Zn4ZrHf3 (P4/mmm); DFT-r2SCAN; interband ε2 (0.5 eV): 45; interband ε2 (0.75 eV): 38; interband ε2 (1 eV): 30; interband ε2 (1.25 eV): 24; interband ε2 (1.5 eV): 27; interband ε2 (2 eV): 27